## amorphous SiO2 with 4.1 OH per nm², (cyclopentadienyl)trimethoxohafnium adsorbed on a full inhibitor layer of (dimethylamino)trimethylsilane (bound by SiMe3(NMe2) + H* → SiC3H9* + C2H7N; 2.8 per nm²), 1.45 nm² cell
rev-vdW-DF2//r2SCAN+rVV10 results
remark: not checked against measurements; one patch of a glass that a learned potential made; the slab has a lower form
molecular adsorption energy (negative if bound): -0.58 eV

## β-Si3N4(0001) with 6.0 OH and 6.0 NH per nm², butanethiol adsorbed, 1.50 nm² cell
optB88-vdW//r2SCAN+rVV10 results
remark: not checked against measurements; the slab has a lower form
molecular adsorption energy (negative if bound): -0.71 eV

## bare Ru(0001), tricarbonyl(trimethylenemethane)ruthenium adsorbed on a full inhibitor layer of iodoethane (bound by EtI → C2H4* + I* + ½ H2; 2.5 per nm²), less one molecule per cell,, 1.57 nm² cell
r2SCAN+rVV10 results
remark: not checked against measurements; the inhibitors move aside, over an unknown barrier
molecular adsorption energy (negative if bound): -3.47 eV

## bare W(110), pentakis(dimethylamido)tantalum adsorbed on a full inhibitor layer of (dimethylamino)trimethylsilane (bound by SiMe3(NMe2) → SiC5H14N* + ½ H2; 2.0 per nm²), less one molecule per cell,, 1.48 nm² cell
optB88-vdW//r2SCAN+rVV10 results
remark: not checked against measurements; its electronic state is in doubt
molecular adsorption energy (negative if bound): -1.49 eV